Computed values

compound  symmetry  case  functional  density of states N(E) averaged over approximately EF ± 0.4 eV [states/eV per atom]
In3NPSb  Cm, monoclinic  -  r²SCAN  0.120
TiW7  P-4m2, tetragonal  tungsten-site chromium (site 2 of 3), site fraction 1/28  r²SCAN+SOC  0.621
MgRhCuSn  F-43m  -  r²SCAN  0.391
TaNiSi  Pnma, orthorhombic  -  HISS  0.344